Compound & Method & Stable charge state at midgap Fermi level [e] \\
\hline
H_ad–Y_W complex, free-standing 2H-phase WS2 single layer & rev-vdW-DF2 & -1 \\